First-principles data

When In4GaAs4N (I4/m, No. 87) is calculated with SCAN+rVV10, the density of states within about 0.4 eV of the Fermi level is 0.378 states/eV per atom.
When Si substituting for Ga in V2GaC (P63/mmc) (1 in 8) is calculated with HSE06, the density of states within about 0.4 eV of the Fermi level is 0.394 states/eV per atom.
We ran r2SCAN on HfAg7Au (Imm2, No. 44) and found that its density of states within about 0.4 eV of the Fermi level is 0.500 states/eV per atom and its energy of mixing from HfAu8 and HfAg8 in the I4/mmm structure is -15.30 meV/atom.
We ran HSEsol on a neutral vanadium-on-palladium antisite in Ti3VPdSi3 (Pm, No. 6) (32-atom supercell) and found that its density of states within about 0.4 eV of the Fermi level is 0.489 states/eV per atom.
We ran r2SCAN on a neutral Ga-on-Ag antisite in AgGa6Sn (P4/mmm) (32-atom cell) (remark: doubtful) and found that its density of states within about 0.4 eV of the Fermi level is 0.348 states/eV per atom.
When PdCoNiAuIn6 (Pm, No. 6) is calculated with r2SCAN, the density of states within about 0.4 eV of the Fermi level is 0.359 states/eV per atom and the energy of mixing from PdNi2AuIn6 and PdCo2AuIn6 in the Pm structure is -3.448 meV/atom.
We ran PBEsol on a neutral As-on-Ni antisite in CaNi2SiAs (I4mm) (25-atom cell) and found that its density of states within about 0.4 eV of the Fermi level is 0.500 states/eV per atom.
When substitutional tungsten on the molybdenum site in Mo2Ru3Ni (P-6m2, No. 187) (x_W = 12.5%) is calculated with r2SCAN, the density of states within about 0.4 eV of the Fermi level is 1.023 states/eV per atom, the spin polarisation near the Fermi level is -12.91 % and the largest spin moment on one atom is 0.620 μB.
When TaTiSi3C5 (Cm, No. 8) is calculated with TASK, the density of states within about 0.4 eV of the Fermi level is 0.159 states/eV per atom.
When a neutral missing titanium atom (next to 8 Rh and 6 Ti) in Ti3MnRh4 (P4/mmm, No. 123) (32-atom supercell) is calculated with r2SCAN (remark: not the ground state), the density of states within about 0.4 eV of the Fermi level is 0.571 states/eV per atom, the spin polarisation near the Fermi level is -5.72 %, the net spin moment of the cell is 18.03 μB and the largest spin moment on one atom is 3.990 μB.
We ran HSE06 on a neutral Cu vacancy in ScCoCuSn (F-43m) (32-atom cell) (remark: doubtful: the cells may differ in a second way, such as a distortion that only some of them made, so their differences needn't come from the stated change) and found that its density of states within about 0.4 eV of the Fermi level is 0.276 states/eV per atom.
When a neutral missing indium atom in U2Rh2In (P4/mbm, No. 127) (30-atom supercell) is calculated with PBEsol, the density of states within about 0.4 eV of the Fermi level is 2.329 states/eV per atom, the spin polarisation near the Fermi level is 50.42 %, the net spin moment of the cell is 17.42 μB and the largest spin moment on one atom is 1.320 μB.
We ran r2SCAN+SOC on a neutral missing zirconium atom (next to 2 Y and 10 Zr) in YZr11 (P6/mmm, No. 191) (36-atom supercell) and found that its density of states within about 0.4 eV of the Fermi level is 1.208 states/eV per atom.
When a neutral rhodium-on-vanadium antisite in V2Rh9Al (P4/mmm, No. 123) (48-atom supercell) is calculated with HSE06, the density of states within about 0.4 eV of the Fermi level is 0.550 states/eV per atom.
When a neutral calcium-on-palladium antisite in CaPd2In7 (I4/mmm, No. 139) (30-atom supercell) is calculated with PBEsol, the density of states within about 0.4 eV of the Fermi level is 0.389 states/eV per atom.
When substitutional titanium on the zirconium site in MgZrAu6 (C2/m, No. 12) (substitution level 1/4) is calculated with r2SCAN, the density of states within about 0.4 eV of the Fermi level is 0.372 states/eV per atom.